Simulation summary

Task: estimate the PBE+D3(BJ) result for W2Mo2S7Se (Pm) (-2.4% biaxial strain in the (001) plane, other dimensions held) (remark: doubtful).
Answer: average electron effective mass 0.72 m_e

Q: What does DFT (PBEsol) give for Ta5N6 (P63/mcm) (+1% biaxial strain in the (0001) plane) (remark: doubtful)?
A: The density of states N(E) averaged over approximately E_F ± 0.4 eV is 0.280 states/eV per atom.

Q: What does r2SCAN meta-GGA give for HfTa (I41/amd) (remark: doubtful: it includes the strain energy of another functional's geometry)?
A: The formation energy per atom is 0.2 eV/atom.

Q: What does r2SCAN meta-GGA give for VNbSi2 (R-3m)?
A: The V/N is 16 Å^3/atom.

Task: estimate the DFT (PBEsol) result for CsPt2Se3 (R-3m).
Answer: V/N 28 Å^3/atom

Q: What does rev-vdW-DF2 give for GaAlS3 (C2/m) (remark: doubtful: it includes the strain energy of another functional's geometry)?
A: The formation energy per atom is -1.0 eV/atom.

Task: estimate the MACE-MPA-0 (machine-learned potential) result for indium (Pm-3m).
Answer: elastic stiffness constant C11 69.89 GPa, elastic stiffness constant C12 12.37 GPa and elastic stiffness constant C44 -3.08 GPa

Task: estimate the PET-MAD-S 1.6 (machine-learned potential) result for TaTi4C5 (R-3m) (-1.5% uniaxial strain along [0001]).
Answer: V/N 10 Å^3/atom

Measurements on unstrained PbS (halite, Fm-3m) find an electron mass of 0.16 m_e.
Q: What does PW91 give for galena (lead(II) sulfide) (Fm-3m) (+1.6% uniaxial strain along [001])?
A: The average electron effective mass is 0.16 m_e.

Task: estimate the DFT (PBEsol) result for CrMoN2 (P-3m1) (-3% biaxial strain in the (10-10) plane) (remark: doubtful).
Answer: calculated band gap 0.0 eV

Task: estimate the DFT (PBEsol) result for Co8SiN (P-42m).
Answer: unit-cell edge length a 3.402 angstrom, c-axis lattice parameter 9.749 angstrom, density 7.559 g cm⁻³ and ⟨d_NN⟩ 1.998 angstrom

In experiments on unstrained InN (zincblende, F-43m), the band gap is 0.61 eV (direct).
Q: What does DFT (PBEsol) give for InN (F-43m) (-1.6% biaxial strain in the (001) plane)?
A: The calculated band gap is 0.0 eV.